D022-Ni₃Ti (100), slab thickness = 7.1 Å / DFT (PBEsol) / surface energy 2.76 J/m2
rhombohedral Al₂Mn₂V₃ (10-11) (No. 166), slab thickness = 7.0 Å / r2SCAN meta-GGA (remark: doubtful) / surface energy 2.41 J/m2